compound, symmetry, system, method, remark, result, observed
Al2TeSe, R3m, -, LDA (VWN), -, computed energy band gap 0.9 eV, -
Cs2Li2SiO4, "P-1, no. 2", "(100)-plane biaxial strain: -3.6%, cell clamped out of plane", HSE06@PBE, -, computed smallest valence-to-conduction band gap at the same k-point 6.044 eV, -
TaWMo3P5, "P3m1, no. 156", -, PET-MAD-S 1.6 (machine-learned potential), without LO-TO splitting, maximum zone-center phonon frequency (no LO-TO splitting) 434 cm⁻¹, -
PtNi3Ge4, "Pm, no. 6", -, PBE, -, density of states within about 0.2 eV of the Fermi energy 0.314 states/eV per atom, -
BAlN2, "P-4m2, no. 115", -0.5% (001) biaxial strain, r2SCAN, doubtful, mh* (harmonic average over directions) 0.713 m₀, -
Be3AlPBi2, "P-6m2, no. 187", -, PBE, -, density of states within about 0.2 eV of the Fermi energy 0.244 states/eV per atom, -
RuRh, "C2, no. 5", +0.5% (010) biaxial strain, PET-OMAD-S (machine-learned potential), -, V/N 13 A^3/atom, -
AsS, "Fm-3m, no. 225", -, PBE, -, calculated density 4.609 g/cm³; mean NN distance 2.681 Å; cell length a 5.362 Å; average distance from the S site to its 6 nearest neighbors 2.681 Å, "AsS (realgar, P21/c): density 3.56 g/cm³ (298 K)"
H2CoO2, "C2/m, no. 12", -, optB86b-vdW+U, -, computed energy band gap 2.3 eV, -
GaNbS2Se2, -, 2D form, HSE06@PBE, -, computed smallest valence-to-conduction band gap at the same k-point 0.973 eV, -
Ni2Ge, "P6_3/mmc, no. 194", pressurized to 3 GPa, r2SCAN, -, density of states within about 0.2 eV of the Fermi energy 0.576 states/eV per atom, -
CaTiAsBr, "Pmm2, no. 25", -, PBEsol, -, V/N 22 A^3/atom, -